DFT results

C12H8AuN5O3 (space group C2), -0.75% biaxial strain in the (001) plane / r2SCAN+D3(BJ) / electron effective mass: 3.43 m_e
Au6InSn (space group Cmmm), +0.75% shear strain between [100] and [010] / r2SCAN-L / density of states N(E) averaged over approximately EF ± 0.2 eV: 0.357 states/eV per atom
Mn5Co (space group Amm2) / r2SCAN+rVV10 / calculated energy gap: 0.00 eV
Ta12RhAuSb2 (space group Pmm2), +1.6% biaxial strain in the (001) plane / HSE06 / cell volume per atom: 18.2 Å3/atom
AlVO3 (space group C2/m), spins parallel / vdW-DF2 / largest atomic spin magnetic moment: 1.809 μB
Be2Zn3SSe4 (space group R3m) / PBEsol / calculated smallest valence-to-conduction band gap at the same k-point: 1.978 eV
Lu2Cu2SrPbS6 (space group Amm2), +1.5% uniaxial strain along [100] / r²SCAN / electron effective mass: 0.64 m_e
AlB2-type yttrium disilicide, +1% uniaxial strain along [0001] / LDA+SOC / calculated energy gap: 0.00 eV [lab value: unstrained YSi2 (phase not stated): band gap 0 eV (metallic, no gap)]
ZrTaNb (space group P3m1), -3.6% biaxial strain in the (0001) plane / r²SCAN / cell volume per atom: 18.9 Å3/atom
GdAgO2 (space group P63/mmc) / r²SCAN / magnetization M: 1.75 Bohr magnetons per atom
Mg6SnSiNF (space group F-43m) / PBEsol / cell volume per atom: 16.4 Å3/atom
Ta5Mo (space group Cmmm), at 8 GPa / EAM (force field) / cell volume per atom: 16.9 Å3/atom
Lu2AsTe (space group P6_3/mmc), on the lattice of Sc2AsTe / HSE12 / density of states N(E) averaged over approximately EF ± 0.2 eV: 0.309 states/eV per atom
InAl3Se4 (space group P63mc) / r2SCAN+D3(BJ) / mass per unit volume: 4.098 g/cm3 / ⟨dNN⟩: 2.495 angstrom / unit cell dimension a: 3.803 angstrom / unit-cell parameter c: 33.11 angstrom / average nearest-neighbor distance at the 3-coordinate Se site: 2.495 angstrom
ZrSi3C4 (space group Amm2) / MACE-MPA-0 (machine-learned potential) / enthalpy of formation: 0.00 eV per atom
Pd4Cu3Ag2 (space group Immm) / r²SCAN / cell volume per atom: 14.4 Å3/atom